First-principles data

crystal	method	remark	Φ_Bn [eV]	Φ_Bp [eV]
1L PtS2/Ni(100)	r²SCAN+rVV10 with HSE06 band edges	the sheet didn't stay whole; this method failed a lab check: a barrier's change between two contacts, against spectra	1.21	1.44
Re in contact with Ge(100)	r²SCAN with HSE06 band edges	-	0.590	0.0631
P63/mmc Ti(10-10) on P4/nmm BaHfN2(001)	r²SCAN+rVV10 with HSE06 band edges	this method failed a lab check: a barrier's change between two metals on one substrate	0.0847	2.06
RhGe on CdTe(110)	r²SCAN with HSE06 band edges	this method failed a lab check: a barrier's change between two contacts on one III–V crystal; this method failed a lab check: a barrier's change between two nitrides or other such compounds on Si or Ge	0.0812	1.16
AuSn(10-10)/rhombohedral InSe(0001)	r²SCAN+rVV10 with HSE06 band edges	this method failed a lab check: a barrier's change between two metals on one substrate	-0.170	1.29
Ag(100)/MgIn2S4(100)	r²SCAN+rVV10 with HSE06 band edges	this method failed a lab check: a barrier's change between two metals on one substrate	0.317	2.41
Sr in contact with BAs(110)	r²SCAN with HSE06 band edges	this method failed a lab check: a barrier's change between two contacts on one III–V crystal; this method failed a lab check: a barrier's change between two nitrides or other such compounds on Si or Ge	1.40	0.360
1L α-In2Se3 (tetrahedral In down)/Y(0001)	r²SCAN+rVV10 with HSE06 band edges	the sheet didn't stay whole; this method failed a lab check: a barrier's change between two contacts, against spectra	0.334	1.20
Pbcn W2C(010) on Pnma BaSi2O5(100)	r²SCAN+rVV10 with HSE06 band edges	this method failed a lab check: a barrier's change between two metals on one substrate	1.75	4.93
YMg(110)/La2TiO5(010)	r²SCAN+rVV10 with HSE06 band edges	this method failed a lab check: a barrier's change between two metals on one substrate	0.744	4.35
PtSi in contact with InGaP2(110)	r²SCAN with HSE06 band edges	this method failed a lab check: a barrier's change between two contacts on one III–V crystal; this method failed a lab check: a barrier's change between two nitrides or other such compounds on Si or Ge	0.878	0.856
Sr3SnO(100)/MgGeAs2(100)	r²SCAN+rVV10 with HSE06 band edges	this method failed a lab check: a barrier's change between two metals on one substrate	0.656	0.857